| Compound | Symmetry | Case | Theory | Computed band gap [eV] |
|---|---|---|---|---|
| CH4N2Se | P4/nmm | at 1 GPa | evGW0@r²SCAN | 6.74 |
| In2AgNaSe4 | C2 | - | HSE | 1.61 |
| FePSe | Immm | - | HSE | 0.00 |
| MnLi2Cl4 | I-42m | +0.8% equibiaxial strain in (001) | HSE | 5.68 |
| C2H6Br5SeTa | Cmc21 | at p = 4 GPa | vdW-DF-cx | 1.69 |
| PbAt2 | P63mc | - | RS-DDH | 2.19 |
| CrSbF6 | R-3 | - | evGW0@r²SCAN | 5.93 |
| C7H8S | P21 | - | HSE06+D3 | 4.82 |
| NbGaBa2O6 | P4/mmm | -1.6% uniaxial deformation along [100] | r²SCAN | 1.01 |
| Zr5Ru4In | P4/mmm | -2.4% uniaxial strain along [100] | HSE | 0.00 |
| FeAgCu2 | I-4m2 | - | HSE | 0.00 |
| MnNa2F4 | Fmmm | - | HSE | 3.83 |